Simulation summary

Compound & Space group & System & Functional & Ionization energy [eV] \\
\hline
zinc-blende Si₀.₅Ge₀.₅ (110) & F4̄3m & hydrogen-terminated film, 15.9 Å thick & WC & 4.41 \\